Calculated properties

## rhombohedral Sr3ZnPtO6 (R-3c), Pt-site Rh, 1 in 4
DFT-PBEsol results
ΔE_sub: -0.15 eV

## purple gold (AuAl2), Au-site Ru, 1 in 8
optB88-vdW results
remark: doubtful: it includes the strain energy of another functional's geometry
ΔE_sub: 0.04 eV